Simulation summary

crystal	symmetry	case	method	remark	result
Li2MnGeSe4	I-42m	-	GGA-PBEsol	-	polycrystalline shear modulus in the Voigt-Reuss-Hill approximation 13.09 GPa; VRH-averaged elastic modulus E 35.26 GPa; C11 54.33 GPa; C12 40.11 GPa; C13 29.01 GPa; C33 46.09 GPa
tetragonal W₃MoCu₂Co₁₀	P4/mmm, No. 123	at 7.5 GPa	r²SCAN	-	volume 11.3 A^3/atom
Sr2PdH4	I4/mmm	-	SOGGA11	-	E_form -0.34 eV/atom
tetragonal NaClF	I4/mmm, No. 139	+1.6% biaxial strain in the (110) plane, other dimensions held	HSE	-	mean nearest-neighbour (NN) spacing 2.194 angstrom; shortest Na–neighbor distance in the first coordination shell 2.297 angstrom; longest Na–neighbour distance in the first coordination sphere 2.422 angstrom
YTi3N4	P63/mmc	on the lattice of YHf3N4	r²SCAN	-	bulk modulus B0 125 GPa
FeCoSi	P3m1	-	HSE	-	electronic density of states near the Fermi level (within about 0.2 eV) 0.223 states/eV per atom; DOS spin polarization near EF 23.88 %; largest local magnetic moment (spin contribution) 3.031 μ_B
monoclinic Co₃AgCu₄	P2/m, No. 10	-	GGA-PBEsol	-	cell length a 5.213 angstrom; unit-cell parameter b 2.541 angstrom; cell length c 7.077 angstrom; theoretical density 9.548 g/cm³; mean nearest-neighbour (NN) spacing 2.479 angstrom; conventional unit-cell parameter β 91.27 deg
trigonal TiMoTaSe₆	P3m1, No. 156	-	r²SCAN+rVV10	-	bulk modulus B0 42 GPa
Zr10CrW	P-1	-1.6% biaxial strain in the (001) plane	HISS	-	calculated VBM–CBM gap 0.00 eV
tetragonal MoMnPt₄Al₂	P4mm, No. 99	-	HSE	doubtful: it includes the strain energy of another functional's geometry	E_form -0.72 eV/atom
rhombohedral Mg₄PdAg₂	R3̄m, No. 166	-	BEEF-vdW	-	E_form -0.29 eV/atom
triclinic C₉H₇P₃	P1̄, No. 2	-1% biaxial strain in the (001) plane	r²SCAN+D3(BJ)	-	me* 1.62 mₑ
trigonal InYAl₂N₄	P3m1, No. 156	-	GGA-PBEsol	-	cell length a 3.370 angstrom; cell length c 10.93 angstrom; theoretical density 4.846 g/cm³; mean nearest-neighbour (NN) spacing 1.984 angstrom; shortest Y–neighbor distance in the first coordination shell 2.135 angstrom; longest Y–neighbour distance in the first coordination sphere 2.279 angstrom
monoclinic C₂H₆Zn	P2₁/c, No. 14	-	LDA	-	calculated min. direct gap 4.306 eV
monoclinic Hf₂TiSi₂	C2/m, No. 12	-	r²SCAN	-	bulk modulus B0 147 GPa
KH2PO3S	Cm	-	PBE0@PBE	-	calculated VBM–CBM gap 6.77 eV